DFT results

monoclinic CdIn₂GeSbAs₃ (Cm, monoclinic), +1.5% axial strain along [010] at fixed cross-section / SevenNet-l3i5 (machine-learned potential) / lowest Γ-point phonon frequency excluding acoustic modes (imaginary reported as negative): 47.73 cm-1
rhombohedral B₅As₂P₃ (R3m, rhombohedral) / GFN1-xTB (tight binding) / lowest Γ-point phonon frequency excluding acoustic modes (imaginary reported as negative): 110.9 cm-1
rhombohedral CdHfN₂ (R3̄m, rhombohedral), constrained to the MgHfN₂ lattice / HSE06 / lowest Γ-point phonon frequency excluding acoustic modes (imaginary reported as negative): 104.6 cm-1
rhombohedral ordered Cd₀.₄Zn₀.₆S₀.₆Se₀.₄ (R3m, rhombohedral) / Stillinger-Weber (force field) / lowest Γ-point phonon frequency excluding acoustic modes (imaginary reported as negative): 43.59 cm-1